DFT results

Al2O3 on the cation-terminated In0.5Ga0.5As(001) surface, Al atom (bonded to 4 O at 1.71 to 1.80 Å; 1.8 Å from the defect's centre; 1.8 Å into the amorphous Al2O3 from the interface) at an O vacancy (charge 0; at the interface) in a stack
functional: hybrid DFT (HSE06)
remark: one small model of the interface; the alloy is an ordered stand-in; includes a wider rearrangement of the stack; its carriers may lie in a trap of the stack's own; atoms move off their sites
net charge on Al from ground-state IAO population analysis: 1.35 e

Al2O3 on InGaZn4O7 (both amorphous), Al atom (bonded to 4 O at 1.68 to 1.77 Å; 3.4 Å from the defect's centre; 1.5 Å into the amorphous Al2O3 from the interface) at In on Al's site (charge 0; 0.9 Å into the amorphous Al2O3 from the interface) in a stack
functional: hybrid DFT (HSE06)
remark: one small model of the interface
net charge on Al from ground-state IAO population analysis: 1.29 e